Calculated properties

r2SCAN+rVV10 run on wurtzite-structure AlN containing 4.17 at.% zinc and 4.17 at.% germanium relative to total cations, relaxed lattice parameters and positions (zero stress), one Al44Zn2Ge2N48 SQS, no configurational averaging (remark: this method missed its lab check) finished: optical dielectric constant normal to the c-axis = 4.30, ε_∞ parallel to c = 4.49
DFT (LDA) run on wz-Al0.75Sc0.25N with a cation-site Ga concentration of 50%, relaxed lattice parameters and positions (zero stress), one Ga24Sc12Al12N48 SQS, no configurational averaging (remark: the same calculation in r2SCAN+rVV10 missed its lab check) finished: optical dielectric constant normal to the c-axis = 5.72, ε_∞ parallel to c = 5.93
DFT-PBEsol run on O-substituted wurtzite Al0.67Sc0.33N (anion-site fraction 12.5%) with compensating cation vacancies (cation-site fraction 4.17%), relaxed lattice parameters and positions (zero stress), one Al30Sc16N42O6 SQS, no configurational averaging (remark: the same calculation in r2SCAN+rVV10 missed its lab check) finished: optical dielectric constant normal to the c-axis = 5.13, ε_∞ parallel to c = 5.33
DFT-r2SCAN run on wurtzite-structure AlN containing 25 at.% zinc and 8.33 at.% tungsten relative to total cations, relaxed lattice parameters and positions (zero stress), one Al32Zn12W4N48 SQS, no configurational averaging (remark: the same calculation in r2SCAN+rVV10 missed its lab check; the gap is narrow, which makes responses unsure) finished: optical dielectric constant normal to the c-axis = 5.58, ε_∞ parallel to c = 5.75
DFT (LDA) run on wurtzite GaN with B on 8.33% of the cation sites, stress-free, one quasi-random Ga44B4N48 cell (remark: the same calculation in r2SCAN+rVV10 missed its lab check) finished: optical dielectric constant normal to the c-axis = 5.63, ε_∞ parallel to c = 5.81
DFT-r2SCAN run on wz-GaN with a cation-site La concentration of 33.3%, relaxed lattice parameters and positions (zero stress), one Ga32La16N48 SQS, no configurational averaging (remark: the same calculation in r2SCAN+rVV10 missed its lab check) finished: optical dielectric constant normal to the c-axis = 6.83, ε_∞ parallel to c = 6.81
DFT (LDA) run on wurtzite AlN with Zn on 8.33% of the cation sites and Ti on 8.33% of the cation sites, (0001) film at +3% biaxial strain, one quasi-random Al40Zn4Ti4N48 cell (remark: the same calculation in r2SCAN+rVV10 missed its lab check) finished: optical dielectric constant normal to the c-axis = 5.14, ε_∞ parallel to c = 5.59
DFT-PBEsol run on wz-Al0.67Sc0.33N with a cation-site Y concentration of 16.7%, (0001) film, equibiaxial strain 0%, one SQS realization, cell contents Al24Sc16Y8N48 (remark: the same calculation in r2SCAN+rVV10 missed its lab check) finished: optical dielectric constant normal to the c-axis = 5.92, ε_∞ parallel to c = 6.20
DFT (LDA) run on wz-AlN with a cation-site La concentration of 33.3%, (0001) film, equibiaxial strain +3%, one SQS realization, cell contents Al32La16N48 (remark: the same calculation in r2SCAN+rVV10 missed its lab check) finished: optical dielectric constant normal to the c-axis = 6.62, ε_∞ parallel to c = 6.54
r2SCAN+rVV10 run on wurtzite AlN with In on 8.33% of the cation sites, (0001) film at -3% biaxial strain, one quasi-random Al44In4N48 cell (remark: this method missed its lab check) finished: optical dielectric constant normal to the c-axis = 4.31, ε_∞ parallel to c = 4.59
DFT (LDA) run on wurtzite GaN with Zn on 33.3% of the cation sites and Nb on 16.7% of the cation sites, stress-free, one quasi-random Ga24Zn16Nb8N48 cell (remark: the same calculation in r2SCAN+rVV10 missed its lab check) finished: optical dielectric constant normal to the c-axis = 7.33, ε_∞ parallel to c = 7.84
DFT-r2SCAN run on wurtzite AlN with B on 8.33% of the cation sites, (0001) film at +2% biaxial strain, one quasi-random Al44B4N48 cell (remark: the same calculation in r2SCAN+rVV10 missed its lab check) finished: optical dielectric constant normal to the c-axis = 4.32, ε_∞ parallel to c = 4.45
DFT (LDA) run on wurtzite-structure AlN containing 12.5 at.% boron and 12.5 at.% lanthanum relative to total cations, relaxed lattice parameters and positions (zero stress), one Al36B6La6N48 SQS, no configurational averaging (remark: the same calculation in r2SCAN+rVV10 missed its lab check) finished: optical dielectric constant normal to the c-axis = 5.48, ε_∞ parallel to c = 5.60
DFT-PBEsol run on wz-Al0.75Sc0.25N with a cation-site Y concentration of 8.33%, (0001) film, equibiaxial strain -3%, one SQS realization, cell contents Al32Sc12Y4N48 (remark: the same calculation in r2SCAN+rVV10 missed its lab check) finished: optical dielectric constant normal to the c-axis = 5.49, ε_∞ parallel to c = 5.67
DFT-PBEsol run on wurtzite-structure Al0.67Sc0.33N containing 4.17 at.% magnesium and 4.17 at.% silicon relative to total cations, relaxed lattice parameters and positions (zero stress), one Al28Sc16Si2Mg2N48 SQS, no configurational averaging (remark: the same calculation in r2SCAN+rVV10 missed its lab check) finished: optical dielectric constant normal to the c-axis = 5.40, ε_∞ parallel to c = 5.72
DFT-r2SCAN run on wz-ZnO with a cation-site Mg concentration of 33.3%, (0001) film, equibiaxial strain -1%, one SQS realization, cell contents Zn32Mg16O48 (remark: the same calculation in r2SCAN+rVV10 missed its lab check) finished: optical dielectric constant normal to the c-axis = 3.62, ε_∞ parallel to c = 3.71